DFT results

Task: estimate the PET-OMat-S (machine-learned potential) result for TiSi3C4 (space group P3m1).
Answer: frequency of the lowest Γ-point optical mode (negative values denote imaginary frequencies) 114.5 cm⁻¹

Task: estimate the MACE-MPA-0 (machine-learned potential) result for Al8Ti3Y (space group R3m).
Answer: frequency of the lowest Γ-point optical mode (negative values denote imaginary frequencies) 71.03 cm⁻¹

Q: What does GGA-PBEsol give for Mn2OsSn (space group F-43m) (remark: doubtful)?
A: The frequency of the lowest Γ-point optical mode (negative values denote imaginary frequencies) is 187.2 cm⁻¹.

Q: What does GGA-PBEsol give for ScSi2TaO8 (space group I-4m2)?
A: The frequency of the lowest Γ-point optical mode (negative values denote imaginary frequencies) is 133.4 cm⁻¹, the mean clamped-ion dielectric constant is 4.379, the mean phonon thermal conductivity κ_ph at a temperature of 300 K is 14.62 W m⁻¹ K⁻¹, the lattice thermal conductivity perpendicular to the c axis at room temperature is 14.10 W m⁻¹ K⁻¹, the c-axis κ_lat at room temperature is 15.67 W m⁻¹ K⁻¹ and the average lattice thermal conductivity of the isotopically pure crystal at room temperature is 14.65 W m⁻¹ K⁻¹.

Task: estimate the MACE-MPA-0 (machine-learned potential) result for SnMgPbS3 (space group Imm2).
Answer: frequency of the lowest Γ-point optical mode (negative values denote imaginary frequencies) -89.71 cm⁻¹

Task: estimate the GGA-PBEsol result for indium(II) sulfide (InS) (space group Pnnm).
Answer: frequency of the lowest Γ-point optical mode (negative values denote imaginary frequencies) 40.77 cm⁻¹, mean clamped-ion dielectric constant 10.51 and direction-averaged n(0) 3.242

Q: What does GGA-PBEsol give for PdBaSb2 (space group Cmcm)?
A: The frequency of the lowest Γ-point optical mode (negative values denote imaginary frequencies) is 41.69 cm⁻¹.

Task: estimate the PET-OMAD-S+D3(BJ) (machine-learned potential) result for BAl4As4Sb (space group I-4m2).
Answer: frequency of the lowest Γ-point optical mode (negative values denote imaginary frequencies) 52.69 cm⁻¹

Q: What does LDA give for NaCl-type magnesium selenide (uniaxial strain ε = +3.6% along [001])?
A: The frequency of the lowest Γ-point optical mode (negative values denote imaginary frequencies) is 119.5 cm⁻¹, the mean clamped-ion dielectric constant is 6.723, the direction-averaged n(0) is 2.593 and the n_e − n_o is 0.027.
In experiments on unstrained MgSe (rock salt, Fm-3m), the refractive index is 2.44 (at 589 nm). In experiments on unstrained MgSe (rock-salt, Fm-3m), the electronic permittivity is 5.95.

Task: estimate the LDA result for Li4NI (space group P4/nmm).
Answer: frequency of the lowest Γ-point optical mode (negative values denote imaginary frequencies) -249.6 cm⁻¹

Task: estimate the r²SCAN result for AlNi6Zr (space group P4/mmm).
Answer: frequency of the lowest Γ-point optical mode (negative values denote imaginary frequencies) 142.1 cm⁻¹

Q: What does SOGGA give for MgBa3O (space group Pm-3m) (biaxial ε_∥ = -1%, (001) plane)?
A: The frequency of the lowest Γ-point optical mode (negative values denote imaginary frequencies) is 36.75 cm⁻¹.